First-principles data

Crystal, System, Functional, Remark, Result
"(Be, Ti)-codoped w-AlN with Be on 4.17% and Ti on 4.17% of cation sites", "fully relaxed, single Al₄₄Be₂Ti₂N₄₈ SQS, single domain", r2SCAN+rVV10, not checked against measurements, "e33 piezoelectric coefficient 1.56 C/m²; e31 piezoelectric coefficient -0.54 C/m²; e15 piezoelectric coefficient -0.26 C/m²; e31,f piezoelectric coefficient of a substrate-clamped film -1.02 C/m²"
polar orthorhombic (Pca21) HfO₂ with Sr on 3.12% of the cation sites and Mo on 3.12% of the cation sites, "stress-free, one Hf₃₀SrMoO₆₄ SQS, monodomain, 1 = long axis, 3 = polarization direction with fluorite as the nonpolar reference", GGA-PBEsol, not checked against measurements, e33 piezoelectric coefficient -1.46 C/m²; e31 piezoelectric coefficient -2.14 C/m²; e32 piezoelectric coefficient -1.56 C/m²; e15 piezoelectric coefficient -0.28 C/m²; e24 piezoelectric coefficient 0.74 C/m²
Cd-doped wurtzite ZnO with Cd on 8.33% of cation sites, "(0001) layer biaxially strained by +3%, one quasi-random Zn₄₄Cd₄O₄₈ structure, one polar domain", r2SCAN meta-GGA, not checked against measurements, "e33 piezoelectric coefficient 1.82 C/m²; e31 piezoelectric coefficient -0.39 C/m²; e15 piezoelectric coefficient -0.38 C/m²; e31,f piezoelectric coefficient of a substrate-clamped film -1.63 C/m²"
ZrO₂ (polar orthorhombic Pca2₁) doped with Ho on 12.5% of the cation sublattice and charge-balanced by vacancies on 3.12% of O sites, "stress-free, one Zr₂₈Ho₄O₆₂ SQS, monodomain, 1 = long axis, 3 = polarization direction with fluorite as the nonpolar reference", r2SCAN meta-GGA, not checked against measurements; a more distorted form of the stress-free polar phase is lower, e33 piezoelectric coefficient -0.88 C/m²; e31 piezoelectric coefficient -0.66 C/m²; e32 piezoelectric coefficient -1.23 C/m²; e15 piezoelectric coefficient -0.02 C/m²; e24 piezoelectric coefficient 0.77 C/m²
polar orthorhombic (Pca21) Hf0.5Zr0.5O2 with Sr on 6.25% of the cation sites and Nb on 12.5% of the cation sites, "stress-free, one quasi-random Hf13Zr13Nb4Sr2O64 cell, single domain, axis 1 the long one and 3 along the polarization as counted from fluorite", HSE06 hybrid DFT, not checked against measurements, e33 piezoelectric coefficient -1.42 C/m²; e31 piezoelectric coefficient -3.08 C/m²; e32 piezoelectric coefficient -2.30 C/m²; e15 piezoelectric coefficient -0.33 C/m²; e24 piezoelectric coefficient 0.82 C/m²
polar orthorhombic (Pca21) ZrO₂ with Zn on 6.25% of the cation sites and W on 6.25% of the cation sites, "stress-free, one Zr₂₈Zn₂W₂O₆₄ SQS, monodomain, 1 = long axis, 3 = polarization direction with fluorite as the nonpolar reference", DFT-LDA, not checked against measurements, e33 piezoelectric coefficient -1.81 C/m²; e31 piezoelectric coefficient -1.67 C/m²; e32 piezoelectric coefficient -1.78 C/m²; e15 piezoelectric coefficient -0.20 C/m²; e24 piezoelectric coefficient 0.79 C/m²
"Ga,Sc-codoped polar orthorhombic (Pca2_1) Hf₀.₅Zr₀.₅O₂ with Ga on 3.12% and Sc on 3.12% of the cation sites and compensating vacancies on 1.56% of the O sites", "stress-free, one Hf₁₅Zr₁₅GaScO₆₃ SQS, monodomain, 1 = long axis, 3 = polarization direction with fluorite as the nonpolar reference", r2SCAN+rVV10, not checked against measurements, e33 piezoelectric coefficient -1.29 C/m²; e31 piezoelectric coefficient -1.39 C/m²; e32 piezoelectric coefficient -1.48 C/m²; e15 piezoelectric coefficient -0.20 C/m²; e24 piezoelectric coefficient 0.73 C/m²
polar orthorhombic (Pca21) Hf0.5Zr0.5O2 with Sc on 6.25% of the cation sites and Cl on 3.12% of the anion sites, "stress-free, one quasi-random Hf15Zr15Sc2O62Cl2 cell, single domain, axis 1 the long one and 3 along the polarization as counted from fluorite", GGA-PBEsol, not checked against measurements, e33 piezoelectric coefficient -1.61 C/m²; e31 piezoelectric coefficient -1.67 C/m²; e32 piezoelectric coefficient -1.66 C/m²; e15 piezoelectric coefficient -0.29 C/m²; e24 piezoelectric coefficient 0.65 C/m²
wurtzite GaN with Li on 8.33% of the cation sites and Ti on 16.7% of the cation sites, "stress-free, one quasi-random Ga36Ti8Li4N48 cell, single domain", r2SCAN meta-GGA, not checked against measurements, "e33 piezoelectric coefficient 0.98 C/m²; e31 piezoelectric coefficient -0.31 C/m²; e15 piezoelectric coefficient -0.18 C/m²; e31,f piezoelectric coefficient of a substrate-clamped film -0.64 C/m²"
polar orthorhombic (Pca21) Hf₀.₅Zr₀.₅O₂ with Al on 6.25% of the cation sites and Ta on 6.25% of the cation sites, "(001) thin film under 0% epitaxial strain, equal biaxial, one Hf₁₄Zr₁₄Al₂Ta₂O₆₄ SQS supercell, single-domain, Cartesian 1 along the longest lattice vector of the polar cell, 3 along +P with fluorite as the zero of polarization", r2SCAN meta-GGA, not checked against measurements, e33 piezoelectric coefficient -1.61 C/m²; e31 piezoelectric coefficient -2.79 C/m²; e32 piezoelectric coefficient -1.88 C/m²; e15 piezoelectric coefficient -0.50 C/m²; e24 piezoelectric coefficient 0.72 C/m²
polar orthorhombic (Pca21) Hf₀.₅Zr₀.₅O₂ with N on 3.12% of the anion sites and compensating vacancies on 1.56% of the O sites, "(111) thin film under 0% epitaxial strain, equal biaxial, one Hf₁₆Zr₁₆O₆₁N₂ SQS supercell, single-domain, Cartesian 1 along the longest lattice vector of the polar cell, 3 along +P with fluorite as the zero of polarization", GGA-PBEsol, not checked against measurements, e33 piezoelectric coefficient -1.12 C/m²; e31 piezoelectric coefficient -1.32 C/m²; e32 piezoelectric coefficient -1.40 C/m²; e15 piezoelectric coefficient -0.19 C/m²; e24 piezoelectric coefficient 0.69 C/m²
"La- and H-doped o-ZrO₂ (Pca2₁), La on 3.12% of cation sites and H on 1.56% of anion sites", "stress-free, one Zr₃₁LaO₆₃H SQS, monodomain, 1 = long axis, 3 = polarization direction with fluorite as the nonpolar reference", GGA-PBEsol, not checked against measurements, e33 piezoelectric coefficient -1.56 C/m²; e31 piezoelectric coefficient -1.57 C/m²; e32 piezoelectric coefficient -1.74 C/m²; e15 piezoelectric coefficient -0.26 C/m²; e24 piezoelectric coefficient 0.73 C/m²
polar orthorhombic (Pca21) ZrO₂ with Y on 6.25% of the cation sites and W on 3.12% of the cation sites, "stress-free, one Zr₂₉Y₂WO₆₄ SQS, monodomain, 1 = long axis, 3 = polarization direction with fluorite as the nonpolar reference", GGA-PBEsol, not checked against measurements, e33 piezoelectric coefficient -1.62 C/m²; e31 piezoelectric coefficient -1.75 C/m²; e32 piezoelectric coefficient -1.81 C/m²; e15 piezoelectric coefficient -0.26 C/m²; e24 piezoelectric coefficient 0.78 C/m²
Hf₀.₇₅Zr₀.₂₅O₂ (polar orthorhombic Pca2₁) doped with Mg on 3.12% of the cation sublattice and charge-balanced by vacancies on 1.56% of O sites, "stress-free, one Hf₂₃Zr₈MgO₆₃ SQS, monodomain, 1 = long axis, 3 = polarization direction with fluorite as the nonpolar reference", r2SCAN+rVV10, not checked against measurements, e33 piezoelectric coefficient -1.29 C/m²; e31 piezoelectric coefficient -1.40 C/m²; e32 piezoelectric coefficient -1.49 C/m²; e15 piezoelectric coefficient -0.22 C/m²; e24 piezoelectric coefficient 0.64 C/m²
polar orthorhombic (Pca21) ZrO₂ with Mg on 6.25% of the cation sites and Ta on 12.5% of the cation sites, "stress-free, one Zr₂₆Ta₄Mg₂O₆₄ SQS, monodomain, 1 = long axis, 3 = polarization direction with fluorite as the nonpolar reference", HSE06 hybrid DFT, not checked against measurements, e33 piezoelectric coefficient -1.59 C/m²; e31 piezoelectric coefficient -2.71 C/m²; e32 piezoelectric coefficient -1.91 C/m²; e15 piezoelectric coefficient -0.40 C/m²; e24 piezoelectric coefficient 0.62 C/m²
polar orthorhombic (Pca21) ZrO2 with Ba on 3.12% of the cation sites and Mo on 3.12% of the cation sites, "stress-free, one quasi-random Zr30BaMoO64 cell, single domain, axis 1 the long one and 3 along the polarization as counted from fluorite", r2SCAN+rVV10, not checked against measurements, e33 piezoelectric coefficient -2.23 C/m²; e31 piezoelectric coefficient -3.01 C/m²; e32 piezoelectric coefficient -2.17 C/m²; e15 piezoelectric coefficient -0.34 C/m²; e24 piezoelectric coefficient 0.87 C/m²